{"compound": "monoclinic NaOsO₃", "space_group": "P2₁/m, monoclinic", "method": "DFT (r2SCAN)", "net magnetization [μB/atom]": 0.0}
{"compound": "hexagonal RaBa₂Br₆", "space_group": "P6̄2m, hexagonal", "method": "r2SCAN+rVV10", "net magnetization [μB/atom]": 0.0}